| Crystal | Case | Method | Remark | Core-level Zn 2p3/2 binding energy (from the vacuum level of the adsorbate-free surface, calibrated to one measured line) [eV] |
|---|---|---|---|---|
| hydroxyl-covered wurtzite-type ZnO(0001) bearing 5.6 bridge-bonded OH groups per square nanometer | surface Zn atom (bonded to 4 O, and to O of the adsorbate; 1.1 Å below the adsorbate-free surface's top heavy atom; one of 2 alike) beside the adsorbed product of the step OH* + EtOH → OEt* + H2O, surface coverage 0.92 nm⁻² | HSE06 ΔSCF on r²SCAN+rVV10 geometries | the slab has an unscreened polarization field; the slab's own field lowers the top's lines by roughly 0.2 eV against the substrate's; its calibration, in a metal, may not carry over; the product may have lower forms | 1024.56 |